Simulation summary

derived from a search for surface states (r²SCAN) predicts that InGa2N3 [Cmc21] (remark: may differ on a face or cut of like energy) has a semilocal Eg(surface)/Eg(bulk) of 86 %.
r²SCAN+rVV10 predicts that SrAg2SiS4 [I222] has a G of 21 GPa and a Young modulus of 56 GPa.